Calculated properties

(101) surface of α-cristobalite SiO2 with 4.9 Q³ silanols/nm², band of the O-H stretch of weakly hydrogen-bonded OH bonded to Si (the lower in wavenumber of 2 such; one mode per cell) at the reacting site after the step O-SiMe3* + MoO2Cl2 → O-MoO2Cl* + SiMe3Cl (earlier: SiMe3(NMe2) binds at O-H and loses NMe2 as HNMe2), 1.6 nm² cell
functional: r²SCAN+rVV10
remark: not checked against measurements; the product may have lower forms
infrared band strength per cell for out-of-plane polarisation: 4.4 km/mol